Computed values

We ran HISS on Zr substituting for Ta (next to 3 Mo and 11 Ta) in Ta6Mo in R-3m (1 in 24) and found that its density of states within about 0.4 eV of the Fermi energy is 0.875 states/eV per atom.
We ran r2SCAN meta-GGA on Hf1 Pd4 Sc1 Si2 in Amm2 and found that its density of states within about 0.4 eV of the Fermi energy is 0.443 states/eV per atom.
We ran HSE06 hybrid DFT on a neutral v$_\text{Y}$ center in Sn3 Y4 in I$\bar{4}$3d (28 atoms per supercell) and found that its density of states within about 0.4 eV of the Fermi energy is 0.374 states/eV per atom.
We ran r2SCAN+SOC on a neutral v$_\text{In}$ center (site 1 of 2) in Ag1 Cu1 In4 in Cccm (36 atoms per supercell) (remark: doubtful) and found that its density of states within about 0.4 eV of the Fermi energy is 0.345 states/eV per atom.